Crystal  Symmetry  System  Method  Remark  E_form [eV/atom]
Mg₃PtRu₂Sn₃  P6̄2m  -  SevenNet-0 (machine-learned potential)  -  -0.38
Zr2GaSe3S  C2/m  -  PBEsol  -  -1.18
Ti4Ir2Co  R-3m  -  PBEsol  -  -0.59
Zr3ScIr6In4  Pm  -  r²SCAN  -  -0.73
Mo₄NiTa₅  P4/mmm  -  r²SCAN+rVV10  -  -0.17
Hf₂NbS₈Zr  Pm  two-dimensional crystal, 1-layer slab  r²SCAN+D3(BJ)  -  -1.61
MoNb₃Ru₂  Cmmm  -  r²SCAN  -  -0.28
Cu₃NiTe₄  P4̄3m  -  LDA  doubtful: it includes the strain energy of another functional's geometry  0.05
Co₄Fe₅Pd  P4/m  -  r²SCAN  -  -0.16
Zr2TiNi4Ge4  Immm  -  MACE-MPA-0 (machine-learned potential)  -  -0.66
PtCo2CuRuAl5  Cm  -  BEEF-vdW  -  -0.45
BiCs₂I₆In  R3  -  MACE-MPA-0 (machine-learned potential)  doubtful  -1.10
SiGe3C6  Cm  -  optB86b-vdW  doubtful: it includes the strain energy of another functional's geometry  0.51
Cu₃Ge  P6₃/mmc  -  MACE-MPA-0 (machine-learned potential)  -  0.00
ordered PbS₀.₅Se₀.₅  Cm  -  r²SCAN+rVV10  -  -0.70
Ir₂PtTi₃  P4/mmm  -  SOGGA  doubtful: it includes the strain energy of another functional's geometry  -0.85